Simulation summary

DFT (PBEsol) gives the tetragonal P42/nmc phase of HfO2 with 1.56% of the O sublattice left vacant without charge compensation (fully relaxed Hf32O63 supercell) (remark: the same calculation in r2SCAN+rVV10 missed its lab check) an energy relative to the polar Pca21 phase of 72.9 meV per formula unit.
DFT (PBEsol) predicts that antipolar orthorhombic (Pbca) HfO2 with V on 3.12% of the cation sites and N on 1.56% of the anion sites (stress-free, one quasi-random Hf31VO63N cell) (remark: not checked against measurements) has an energy relative to the polar Pca21 phase of -14.1 meV per formula unit.
DFT (PBEsol) predicts that antipolar orthorhombic (Pbca) ZrO2 with Sc on 18.8% of the cation sites and compensating vacancies on 4.69% of the O sites (stress-free, one quasi-random Zr26Sc6O61 cell) (remark: not checked against measurements; a more distorted form of the stress-free polar phase is lower) has an energy relative to the polar Pca21 phase of -22.8 meV per formula unit.
DFT (PBEsol) gives tetragonal (P42/nmc) HfO2 with Sn on 12.5% of the cation sites (stress-free, one quasi-random Hf28Sn4O64 cell) (remark: the same calculation in r2SCAN+rVV10 missed its lab check; the tetragonal cell is distorted, and is tetragonal only on average) an energy relative to the polar Pca21 phase of 55.9 meV per formula unit.
DFT (r2SCAN) predicts that tetragonal (P42/nmc) ZrO2 with Al on 6.25% of the cation sites, Ge on 3.12% of the cation sites and compensating vacancies on 1.56% of the O sites (stress-free, one quasi-random Zr29Al2GeO63 cell) (remark: the same calculation in r2SCAN+rVV10 missed its lab check; the polar phase is strongly distorted) has an energy relative to the polar Pca21 phase of -22.0 meV per formula unit.
r²SCAN+rVV10 gives monoclinic (P21/c) Hf0.5Zr0.5O2 with Y on 6.25% of the cation sites, Sc on 6.25% of the cation sites and compensating vacancies on 3.12% of the O sites (stress-free, one quasi-random Hf14Zr14Y2Sc2O62 cell) (remark: not checked against measurements; the polar phase is strongly distorted) an energy relative to the polar Pca21 phase of -17.8 meV per formula unit.
r²SCAN+rVV10 gives tetragonal (P42/nmc) HfO2 with La on 6.25% of the cation sites, Gd on 6.25% of the cation sites and compensating vacancies on 3.12% of the O sites (stress-free, one quasi-random Hf28La2Gd2O62 cell) (remark: this method missed its lab check; the tetragonal cell is distorted, and is tetragonal only on average) an energy relative to the polar Pca21 phase of -16.6 meV per formula unit.
DFT-LDA gives (Y, Ta)-codoped t-Hf0.5Zr0.5O2 (P42/nmc) with dopants on 3.12% and 3.12% of cation sites, respectively (fully relaxed, single Hf15Zr15YTaO64 SQS) (remark: the same calculation in r2SCAN+rVV10 missed its lab check) an energy relative to the polar Pca21 phase of 34.9 meV per formula unit.
HSE06 on r²SCAN+rVV10 geometries gives t-phase Hf0.5Zr0.5O2 (P42/nmc) with 18.8% Ga (cation-site basis) and 4.69% compensating O vacancies (O-site basis) (fully relaxed, single Hf13Zr13Ga6O61 SQS) (remark: the same calculation in r2SCAN+rVV10 missed its lab check; the tetragonal cell is distorted, and is tetragonal only on average) an energy relative to the polar Pca21 phase of -59.7 meV per formula unit.
r²SCAN+rVV10 gives monoclinic (P21/c) ZrO2 with Ti on 18.8% of the cation sites (stress-free, one quasi-random Zr26Ti6O64 cell) (remark: not checked against measurements) an energy relative to the polar Pca21 phase of -45.5 meV per formula unit.
DFT (PBEsol) gives antipolar orthorhombic (Pbca) HfO2 with Gd on 12.5% of the cation sites and compensating vacancies on 3.12% of the O sites (stress-free, one quasi-random Hf28Gd4O62 cell) (remark: not checked against measurements) an energy relative to the polar Pca21 phase of -2.2 meV per formula unit.
r²SCAN+rVV10 gives non-polar orthorhombic (Pbcn) HfO2 with Al on 3.12% of the cation sites, Sc on 3.12% of the cation sites and compensating vacancies on 1.56% of the O sites (stress-free, one quasi-random Hf30AlScO63 cell) (remark: not checked against measurements) an energy relative to the polar Pca21 phase of 63.6 meV per formula unit.
DFT (PBEsol) predicts that monoclinic Hf0.5Zr0.5O2 of space group P21/c doped with V at a 12.5% cation-site fraction and N at a 6.25% anion-site fraction (fully relaxed, single Hf14Zr14V4O60N4 SQS) (remark: not checked against measurements) has an energy relative to the polar Pca21 phase of -43.2 meV per formula unit.
DFT (PBEsol) gives (Sc, Ta)-codoped t-HfO2 (P42/nmc) with dopants on 6.25% and 6.25% of cation sites, respectively (fully relaxed, single Hf28Sc2Ta2O64 SQS) (remark: the same calculation in r2SCAN+rVV10 missed its lab check) an energy relative to the polar Pca21 phase of 71.0 meV per formula unit.
r²SCAN+rVV10 gives zinc-doped HfO2, monoclinic P21/c polymorph, 9.38% cation-site substitution, 4.69% of O sites vacant as compensation (fully relaxed, single Hf29Zn3O61 SQS) (remark: not checked against measurements) an energy relative to the polar Pca21 phase of -28.6 meV per formula unit.
DFT (PBEsol) predicts that Ca:ZrO2, tetragonal P42/nmc, 3.12% cation-site substitution with 1.56% compensating and 1.56% additional uncompensated O-site vacancies (fully relaxed, single Zr31CaO62 SQS) (remark: the same calculation in r2SCAN+rVV10 missed its lab check) has an energy relative to the polar Pca21 phase of 10.9 meV per formula unit.